Crystal & Symmetry & Theory & Mean atomic volume [Å³/atom] \\
\hline
Zr$_6$MnLi$_2$Cl$_{15}$ & I4/mmm, no. 139 & r²SCAN+rVV10 & 22.8 \\